Calculated properties

- Si–N bond cleavage by H3PO4 together with H3O⁺ in the silicon nitride cluster model Si(OH)3-N(SiH3)2 in aqueous solution, 3 further explicit waters, etchant at 1 mol/L, its parts already together, associative path: LC-ωPBE-D3(BJ)/SMD//B3LYP-D4 (remark: this method missed its lab check) Gibbs energy of the reactant complex relative to the separated reactants (25 °C) 23.2 kJ/mol, Gibbs energy of the first transition state relative to the separated reactants (Si-O forms, 25 °C) 61.6 kJ/mol, Gibbs energy of the intermediate relative to the separated reactants (adduct, 25 °C) 26.5 kJ/mol, Gibbs energy of the second transition state relative to the separated reactants (Si-N breaks, 25 °C) 39.6 kJ/mol, Gibbs energy of the product complex relative to the separated reactants (25 °C) -13.0 kJ/mol